Relaxed structures from a DFT study of these cases:
- an O vacancy with added N near the interface of Al2O3 on cation-terminated In0.5Ga0.5As(001)
- an O vacancy near the interface of Al2O3 on cation-terminated In0.5Ga0.5As(001)

They can include metastable forms and reference structures, such as a clean host or a free molecule. Learned potentials proposed many of the starting structures, and made any amorphous part.

A periodic cell (Al58As48Ga28H2In28O98), relaxed in r2SCAN:
262
Lattice="11.849 0 0 0 11.7451 0 0.4268 0.5867 31.418" pbc="T T T"
In 6.543 5.612 0.038
In 0.484 0.083 0.109
Ga 9.085 3.095 0.08
O 7.904 10.609 0.124
Ga 2.678 3.288 0.24
In 11.441 6.598 0.307
In 6.145 0.062 0.441
Ga 2.933 9.168 0.895
Ga 8.987 9.276 0.852
As 4.394 4.731 1.513
As 10.261 4.683 1.647
As 7.657 1.803 1.663
As 7.552 7.467 1.749
As 1.706 1.667 1.839
As 1.567 7.464 1.848
As 10.56 10.769 1.904
As 4.455 10.635 2.017
In 0.069 3.222 3.128
In 5.944 3.274 3.087
Ga 9.041 0.37 3.24
Ga 3.131 6.079 3.201
Ga 8.909 6.069 3.242
In 6.031 8.969 3.299
In 0.108 9.113 3.34
Ga 3.039 0.352 3.409
As 1.715 4.636 4.638
As 7.665 10.547 4.638
As 4.491 1.805 4.727
As 10.337 1.844 4.721
As 7.548 4.636 4.696
As 4.364 7.595 4.737
As 10.323 7.564 4.678
As 1.716 10.554 4.801
In 0.129 6.131 6.129
Ga 8.996 9.079 6.138
In 6.07 0.261 6.151
In 11.922 0.321 6.177
Ga 3.071 3.227 6.168
Ga 8.957 3.242 6.192
In 6.014 6.151 6.184
Ga 3.061 9.09 6.239
As 7.629 1.75 7.65
As 1.705 1.769 7.635
As 4.42 4.683 7.643
As 10.359 4.696 7.628
As 1.681 7.609 7.648
As 7.629 7.64 7.623
As 4.452 10.57 7.644
As 10.336 10.557 7.614
Ga 3.071 0.299 9.098
Ga 8.994 0.278 9.106
In 6.039 3.238 9.118
In 11.945 3.22 9.119
Ga 3.067 6.153 9.094
Ga 9.011 6.178 9.092
In 6.047 9.108 9.116
In 11.92 9.092 9.099
As 4.466 7.589 10.543
As 1.673 10.573 10.536
As 10.36 1.732 10.584
As 4.449 1.76 10.565
As 1.689 4.722 10.559
As 7.649 4.729 10.57
As 10.347 7.627 10.6
As 7.63 10.581 10.586
Ga 3.063 9.071 11.918
Ga 9.008 3.243 12.029
Ga 3.083 3.263 11.981
In 11.931 0.249 12.085
In 6.08 0.349 12.071
In 6.091 6.203 12.094
In 11.973 6.178 12.082
Ga 8.957 9.087 12.056
As 4.41 10.531 13.346
As 1.721 1.803 13.418
As 7.663 1.839 13.549
As 4.477 4.682 13.476
As 10.368 4.694 13.528
As 1.777 7.661 13.487
As 10.291 10.518 13.547
As 7.614 7.712 13.628
Ga 3.091 12.013 14.762
Ga 3.192 6.203 14.932
In 11.931 9.031 14.95
Ga 8.978 0.306 15.016
In 11.992 3.207 14.965
Ga 8.951 6.107 15.016
In 5.899 9.225 15.023
In 5.993 3.234 15.06
As 1.607 10.73 16.242
As 4.526 1.471 16.343
As 1.896 4.632 16.326
As 10.459 1.681 16.429
As 7.553 4.762 16.533
As 10.592 7.352 16.494
As 4.498 7.601 16.548
As 7.315 10.918 16.466
O 9.968 8.72 17.433
Ga 2.78 9.041 17.513
Ga 3.087 2.889 17.595
Ga 9.07 3.206 17.742
Ga 8.242 9.181 17.85
In 6.788 6.959 17.91
In 0.418 0.54 18.037
In 0.553 6.009 18.029
O 1.474 7.876 18.233
In 6.051 0.607 18.485
O 1.609 2.219 18.616
O 8.092 1.91 18.672
H 9.967 4.073 18.699
O 4.369 3.332 18.881
O 2.569 10 19.157
O 8.421 10.303 19.42
O 4.054 0.766 19.564
O 3.501 5.897 19.596
Al 4.856 4.843 19.66
Al 1.153 8.735 19.724
O 0.748 4.773 19.782
O 6.192 6.053 19.764
O 11.385 9.443 19.95
O 5.515 10.334 19.852
O 11.469 11.894 19.925
Al 1.207 3.098 20.075
Al 10.084 10.703 20.142
Al 3.811 10.838 20.121
Al 8.268 1.737 20.397
Al 4.373 2.272 20.526
O 6.524 1.403 20.609
O 11.9 7.21 20.585
Al 7.057 10.039 20.635
O 11.515 2.611 20.821
O 5.39 3.791 21.024
Al 3.174 6.797 20.987
O 2.35 8.313 21.01
O 2.72 3.114 21.117
O 9.43 0.589 21.158
Al 0.461 5.691 21.24
O 8.63 3.288 21.318
O 7.176 8.363 21.348
Al 6.246 6.829 21.368
Al 10.964 8.48 21.46
Al 11.41 0.921 21.621
O 9.551 9.722 21.598
O 3.112 10.693 21.836
Al 10.356 3.4 21.923
Al 6.927 3.815 21.907
O 2.109 5.735 22.048
O 4.595 6.936 22.019
O 7.233 11.137 22.032
O 4.409 1.234 22.104
O 10.976 5.027 22.224
O 1.27 1.041 22.317
Al 6.121 0.812 22.364
O 6.996 5.541 22.371
O 9.867 7.45 22.504
Al 2.178 9.272 22.514
Al 2.835 4.137 22.568
O 0.361 9.086 22.601
Al 2.921 0.496 22.737
Al 8.473 8.576 22.652
Al 9.042 11.303 22.793
O 6.718 2.496 23.031
O 10.934 11.468 22.999
O 10.954 2.344 23.223
O 4.18 4.71 23.543
Al 10.265 6.089 23.532
O 1.462 3.771 23.653
Al 3.811 6.564 23.74
O 2.92 8.122 23.685
Al 0.998 2.046 23.796
O 8.835 1.016 23.874
O 8.698 9.894 23.877
Al 11.843 10.266 23.89
O 7.586 7.68 23.954
Al 7.254 5.987 24.088
O 8.949 5.169 24.245
O 1.799 10.335 24.169
O 2.779 1.374 24.294
O 6.154 12.158 24.274
Al 7.336 1.696 24.452
O 11.741 6.396 24.482
O 5.262 6.721 24.747
Al 1.121 5.132 24.796
Al 10.258 1.613 24.872
O 12.049 1.368 25.198
Al 4.974 4.692 25.206
O 6.756 4.686 25.169
O 2.668 5.837 25.212
Al 8.18 8.898 25.226
Al 2.417 8.98 25.154
O 11.053 9.555 25.297
O 6.346 9.516 25.42
O 9.492 7.541 25.609
Al 8.519 4.084 25.691
Al 3.678 1.47 25.836
O 10.229 3.312 25.781
Al 11.408 7.781 25.777
Al 6.054 11.218 25.78
O 7.837 2.439 25.919
O 4.572 3.053 25.918
Al 5.402 8.114 25.9
O 1.008 4.284 26.343
O 1.268 8.269 26.262
O 3.745 8.693 26.266
O 9.73 12.198 26.257
O 4.548 11.796 26.454
Al 10.274 10.48 26.741
Al 0.724 1.009 26.817
O 8.59 9.658 26.795
O 4.515 5.35 26.915
Al 2.619 5.054 27.036
O 2.376 1.468 27.078
Al 11.387 3.622 27.113
O 11.146 6.522 27.09
Al 9.382 6.602 27.096
O 6.566 7.426 27.09
O 12.088 11.148 27.107
O 8.673 5.011 27.227
O 6.923 12.009 27.161
Al 8.43 1.243 27.328
Al 2.614 8.044 27.644
Al 4.847 3.64 27.71
O 11.532 2.013 27.862
O 1.923 6.397 27.997
Al 7.622 8.782 28.107
O 3.098 3.76 28.204
Al 5.579 6.309 28.158
O 10.838 9.389 28.227
Al 5.429 12.071 28.329
O 4.91 2.051 28.405
O 8.632 2.635 28.455
O 6.223 4.598 28.49
Al 12.115 6.15 28.486
O 8.864 7.408 28.514
O 4.159 7.513 28.479
O 6.059 9.665 28.48
Al 12.232 10.345 28.64
Al 3.077 1.905 28.725
Al 7.957 4.198 28.715
O 11.726 4.442 28.708
O 1.978 9.476 28.723
O 9.255 12.026 28.801
O 3.72 11.856 29.101
Al 10.641 1.279 29.25
Al 10.004 8.431 29.491
Al 5.197 8.531 29.478
O 8.453 9.468 29.564
O 11.446 7.143 29.709
O 6.219 7.097 29.756
Al 3.044 10.448 29.783
Al 8.092 11.138 29.787
O 11.779 11.682 29.761
O 6.532 12.005 29.809
O 1.711 2.067 29.889
Al 0.635 3.477 30.027
O 8.32 4.716 30.421
O 10.879 2.605 30.545
O 4.194 9.365 30.62
H 4.13 3.216 30.677
O 1.497 4.599 31.052
O 10.484 8.802 31.197
O 2.171 10.775 31.268
